Computed values

Mg2CdZnTe4 (space group Cm, No. 8), uniaxial strain ε = -0.75% along [010] / DD-RSH-CAM / calculated smallest valence-to-conduction band gap at the same k-point 2.728 eV
Y2O2Te (space group I4/mmm), at 2.5 GPa / hybrid DFT (HSE06) / calculated smallest valence-to-conduction band gap at the same k-point 3.131 eV